Simulation summary

wurtzite AlN with Yb on 33.3% of the cation sites (stress-free, one quasi-random Al32Yb16N48 cell, uniform polarization reversal through the layered hexagonal structure) was studied in r2SCAN+rVV10 (remark: not checked against measurements), where its ferroelectric switching barrier equals 179.6 meV per formula unit, its energy difference between the reversed and initial states at fixed dopant positions equals 1.8 meV per formula unit and its c-axis spontaneous polarization, half the polarization change on switching equals 107.7 μC cm⁻². An interstitial ruthenium atom (Ru_i) in monoclinic ordered In0.125Al0.875N [Cm] (an ordered alloy, with chemical potentials relative to the elements of -0.97 eV for Ru) was studied in r2SCAN with HSE06 band edges (remark: a lower state may be missing; not converged with the cell's size; not checked against measurements), where its defect formation energy of the +1 charge state for EF at the valence band edge equals 5.66 eV, its defect formation energy of the -1 charge state for EF at the valence band edge equals 12.52 eV and its defect formation energy of the -2 charge state for EF at the valence band edge equals 16.98 eV. N on O's site in amorphous In-Zn oxide (In:Zn = 1:1) (at an O site originally bonded to Zn at 1.95 Å, In at 2.07 Å, Zn at 2.08 Å, In at 2.14 Å) was studied in HSE06 (relaxed in HSE06) (remark: a learned potential made the glass; not checked against measurements, and a related check on crystals missed; one site in one model), where its effective U of the defect equals 0.00 eV. A Ga atom (bonded to 4 O at 1.79 to 1.89 Å) in a-InGaZnO4 (low density, 5.53 g/cc) (defect-free, quenched sample 5) was studied in HSE06 on r2SCAN geometries (remark: such values missed their lab check; a learned potential made the glass), where its ⁷¹Ga quadrupolar coupling constant C_Q equals -18.8 MHz. Mo(CH3NCH2)(N(CH3)2)3 adsorbed on Si-terminated Mo5Si3(110) was studied in rev-vdW-DF2, where its q_ads (Bader) equals -0.98 e, its ΔΦ (after minus before adsorption) at one adsorbate per 1.68 nm² equals -1.39 eV and its wavenumber of the stiffest harmonic adsorbate mode equals 3089 cm⁻¹. Within PBEsol + dilute-defect thermodynamics, an aluminum vacancy (VAl) in monoclinic Al8Mo3 [C2/m] (the 4i Al site whose nearest neighbor is Al at 2.65 Å, cell with β = 101°) (remark: not checked against measurements) is found to have a low-temperature effective formation energy at exact stoichiometry of 2.07 eV. Al(111) under 3% of biaxial compression was studied in r2SCAN+rVV10, where its vacuum work function equals 4.1 eV. Zr(NEtMe)4 adsorbed on bare monoclinic ZrO2(-111) (coverage 0.75 per nm², intact) was studied in rev-vdW-DF2//r2SCAN+rVV10 (remark: not checked against measurements), where its adsorption energy (negative if bound) equals -2.97 eV. The reaction O-Hf(NEtMe)3* + N2H4 → O-Hf(NEtMe)2(NHNH2)* + HNEtMe (co-reactant's ligand exchange; following O-H* + Hf(NEtMe)4 → O-Hf(NEtMe)3* + HNEtMe; the grafted Hf is bonded to one O and one OH of the surface) on hydroxylated α-cristobalite SiO2(101) with 4.9 single silanols per nm² (1.63 nm² cell) was studied in RPBE//r2SCAN+rVV10 (remark: not checked against measurements; includes a rearrangement after desorption; other bonds change too), where its E_des of the gaseous product equals -1.12 eV. Within HSE06 on r2SCAN+rVV10 geometries, polar orthorhombic HfO2 (space group Pca2₁) ((101) film at +1% biaxial strain, lowest unconstrained path found for polarization reversal in 32 formula units) (remark: not checked against measurements) is found to have a ferroelectric switching barrier of 73.6 meV per formula unit. A C atom (in C12H11Mo; bonded to H and 2 C, and to Mo of the surface) of reacted Mo(C6H6)2 (split into C12H11Mo (on Mo) and H (on Mo)) on bare Mo(110) (coverage 0.89 per nm²) was studied in RPBE ΔSCF on r2SCAN+rVV10 geometries (remark: its lab check passed, but had no case like this; other products may be lower), where its C 1s binding energy (referenced to the Fermi level, calibrated to one measured line) equals 284.06 eV. Within rev-vdW-DF2, the elementary step SiH2OC(CH3)(CHC(CH3)(O))* → SiHOC(CH3)(CHC(CH3)(O))* + H* over the Ni(111) slab is found to have a length of the breaking Si-H bond in the transition state of 1.97 angstrom, a modulus of the imaginary harmonic frequency of the transition structure on a rigid slab of 369 cm⁻¹, a total net Bader charge of the adsorbed species in the TS geometry of -0.26 e and a change in forward activation energy on including zero-point energy of -0.04 eV. Within PBE0-D3(BJ)/SMD//B3LYP-D4, hydrolytic Si–N scission mediated by aqueous H3PO4 in a Si(NH2)2(OH)-NH2 cluster representing silicon nitride (3 further explicit waters, etchant at 1 mol/L, associative path) (remark: this method missed its lab check; in ωB97M-V/SMD it lies below a neighboring minimum, so is no barrier from that side) is found to have a Gibbs energy ΔG at 25 °C of transition state 2 (2 hydrogen transfers) referenced to infinitely separated reactants of -22.1 kJ/mol. Within one-shot HSE06 on r2SCAN+rVV10 orbitals and geometries, a free-standing brookite TiO2 nanosheet with (100) faces and 6 cation layers (indexed on a 9.2 × 5.4 × 5.1 Å cell, with 3 H2O taken up on each face per 28 Å² cell) (remark: the same calculation in r2SCAN+rVV10 missed its lab check) is found to have a surface formation energy (mean of both faces, relative to the crystal and free H2O at 0 K) of -0.4 J m-2 and an adsorption energy per H2O relative to the bare film (negative if favorable) of -0.803 eV. Within PBE0-D3(BJ), the gas-phase reaction BMe(OMe)2 → BMe(OMe) + OMe is found to have a d_reactant(B-O), leaving ligand of 1.367 angstrom, a total Mayer-Wiberg bond order to the leaving ligand of 1.11, a reciprocal of the compliance constant of the bond that breaks of 589 N/m, a q_Bader(leaving ligand) in the reactant of -0.79 e and an electronic bond dissociation energy without fragment relaxation of 565 kJ/mol. A carbon–silicon divacancy (VC–VSi) in 4H-CSi (4H polytype, charge -1, spin 1/2, on the quasi-cubic site of C and the quasi-cubic site of Si, about Cs symmetry, nucleus: C with 4 Si at 1.88 to 1.90 Å, 2.93 Å from the atom with the most spin, mean of 2 alike) was studied in HSE06, where its A_iso(¹³C) equals 14.6 MHz, its dipolar ¹³C hyperfine coupling constant T (A∥ = a_iso + 2T) equals 4.34 MHz, its Voronoi atomic spin population ρ equals 0.038 electrons, its site-projected net spin of s character (PAW sphere) equals 0.003 electrons and its Np↑ − Np↓ in the atom's PAW sphere equals 0.022 electrons. HfCl4 adsorbed on a full inhibitor layer of pivalic acid (bound by tBuCOOH + NH2* → C5H9O2* + NH3; 3.4 per nm²), less one molecule per cell, on amorphous Si3N4, surface groups: 4.3 NH2/nm² + 4.3 NH/nm² (1.16 nm² cell) was studied in transition-state theory on optB88-vdW//r2SCAN+rVV10 (remark: not checked against measurements; one patch of a glass that a learned potential made; the slab has a lower form; with estimated vibrations), where its activation energy for molecular desorption from the Arrhenius equation at 250 °C equals 1.35 eV, its base-10 logarithm of the rate constant for desorption of the intact molecule in s⁻¹ at 150 °C equals 2.8, its base-10 logarithm of the rate constant for desorption of the intact molecule in s⁻¹ at 250 °C equals 5.8 and its base-10 logarithm of the rate constant for desorption of the intact molecule in s⁻¹ at 350 °C equals 7.9. Nd-doped wurtzite GaN with Nd on 16.7% of cation sites (stress-free, one quasi-random Ga40Nd8N48 cell) was studied in r2SCAN (remark: the same calculation in r2SCAN+rVV10 missed its lab check), where its optical dielectric constant normal to the c-axis equals 6.07 and its optical dielectric constant along the c-axis equals 6.14. SiCl3N(CH3)2 dissociation into N(CH3)2 and SiCl3 on the Si-terminated (011) surface of IrSi (lattice axes b < a < c) was studied in harmonic transition-state theory on RPBE//rev-vdW-DF2 (remark: only an estimate, as no saddle converged; further bonds break past the saddle; the reactant is unbound in this method, so this means little), where its decadic logarithm of the forward rate coefficient in s⁻¹ at 200 °C equals 8.9, its decadic logarithm of the forward rate coefficient in s⁻¹ at 300 °C equals 9.5 and its decadic logarithm of the forward rate coefficient in s⁻¹ at 400 °C equals 10.0. N at the coincidence interface of Ir(111) with β-Si3N4(0001) (one solute atom per 1.60 nm², matched at 25:3 surface cells, rotated by 30°, Si3N4 strained by 3.2% and 3.2%) was studied in r2SCAN (remark: not checked against measurements; an idealized interface, with no sites tried inside the Si3N4), where its ΔEFS of an interstitial solute, bulk Ir site to Ir fracture surface (negative if bound) equals -3.04 eV. the gas-phase reaction Ge(iPr)Cl3 → GeHCl3 + propene was studied in ωB97M-V//PBE0-D3(BJ) (remark: not checked against measurements), where its enthalpy of activation at 298 K (one step) equals 360.5 kJ/mol, its Δ‡G (one step, 298 K, 1 bar) equals 362 kJ/mol, its Δ‡G (one step, 500 K, 1 bar) equals 362 kJ/mol and its Δ‡G (one step, 700 K, 1 bar) equals 362 kJ/mol. Within rev-vdW-DF2, the dissociation of adsorbed MoO(OH)Br2 into adsorbed MoOBr2 and OH on Si-terminated hexagonal MoSi2(10-11) (remark: this method puts whole depositions too far uphill) is found to have a ΔE_rxn (species adsorbed separately) of -0.91 eV. the gas-phase dissociative electron attachment e⁻ + RhMeCl → RhMe + Cl⁻ was studied in r2SCAN-D4//ωB97X-D3(BJ) (remark: not checked against measurements; a ground state's spin is unsure), where its reaction threshold energy from thermochemistry at 0 K equals -0.11 eV. Within ωB97M-V/SMD//B3LYP-D4, Si-N cleavage by F⁻(aq) + NH4⁺(aq) in Si(NHSiH3)2(OH)-NHSiH3 (SiN cluster model) (3 further explicit waters, etchant at 1 mol/L, its parts already together, associative path) (remark: this method missed its lab check; a lower path may exist; ωB97M-V's Si-N barriers are far below those from measured etch rates) is found to have an activation free energy at 25 °C (largest rise from the reactants or any earlier minimum) of 79.0 kJ/mol and a log10(k_Eyring/s⁻¹) per bond at 25 °C with 1 mol/L pre-associated etchant of -1.0. the second intermediate in the aqueous cleavage of the Si-O bond of Si(OH)2F-OSi(OH)3 (a cluster model of SiO2) by HF with H3O⁺ (3 further explicit waters, etchant at 1 mol/L, its parts already together, associative path; at this point: adduct) was studied in B3LYP-D4/C-PCM, where its internuclear distance of the scissile Si–O bond to the leaving group equals 1.885 angstrom. Within HSE06, Mo on Hf's site in HfSiO4 [I41/amd] (remark: less sure for a partly filled d or f shell; the carriers may be the host's own; a charge may not be stable; the host's gap may be too narrow) is found to have a transition level ε(4−/1−) measured from the VBM of 6.70 eV and a transition level ε(4−/1−) measured down from the CBM of 0.52 eV. Within r2SCAN, a single N-for-O substitution in an amorphous oxide with cation composition In:Ga:Zn = 4:2:3 (at an O site originally bonded to Zn at 1.94 Å, In at 2.12 Å, In at 2.24 Å, In at 2.28 Å, Fermi level at the conduction band minimum, against ½N2 and ½O2) (remark: a learned potential made the glass; not checked against measurements, and a related check on crystals missed; one site in one model) is found to have an E_f (q = +1) of 5.42 eV and an E_f (q = -1) of 4.14 eV. AlMe2Cl adsorbed on amorphous Si2N2O with 1.7 NH2, 3.4 OH and 3.4 NH per nm² (coverage 0.85 per nm², intact) was studied in r2SCAN+rVV10 (remark: one small patch, and a learned potential made the glass; the surface is metastable, as it has a lower form), where its adsorbate net charge from Bader analysis equals 0.05 e and its change in vacuum level on adsorption equals 0.53 eV. A C atom (in CHO2; bonded to H and 2 O) of reacted HCOOH (split into CHO2 (on Mg) and H (on O)) on pristine MgO (100) facet (coverage 0.71 per nm²) was studied in r2SCAN ΔSCF on r2SCAN+rVV10 geometries (remark: not checked against measurements; other products may be lower), where its initial-state part of the C 1s shift (relative to C bonded to H and 2 O in gaseous HCOOH) equals -1.14 eV. Within r2SCAN+rVV10, a full inhibitor layer of trimethylamine (bound by NMe3 → C3H8N* + ½ H2) on bare copper(111) (1.48 nm² cell, 2.7 molecules per nm²) (remark: the full layer is unfavourable at 200 °C and 100 Pa; this layer may not form) is found to have a ⟨d(C–Cu)⟩ for bonds to the surface of 2.18 angstrom, a ⟨d(N–Cu)⟩ for bonds to the surface of 2.12 angstrom, a mean qB of the largest adsorbed fragment of each molecule of -0.34 e and a supercell dipole moment change from the uninhibited surface, positive when the positive end points to the vacuum of 1.63 e Å. Within PBEsol, La-doped wurtzite AlN with La on 16.7% of cation sites ((0001) film at +2% biaxial strain, one quasi-random Al40La8N48 cell) (remark: not checked against measurements) is found to have an a-axis length of 3.316 angstrom and a c lattice parameter of 5.109 angstrom. Within harmonic transition-state theory on RPBE//rev-vdW-DF2, splitting of CCHCC* into CHC* + C2* on the mixed aluminum/cobalt-terminated CoAl(110) surface is found to have a decadic logarithm of the forward rate coefficient in s⁻¹ at 200 °C of -1.2, a decadic logarithm of the forward rate coefficient in s⁻¹ at 300 °C of 1.2 and a decadic logarithm of the forward rate coefficient in s⁻¹ at 400 °C of 2.8.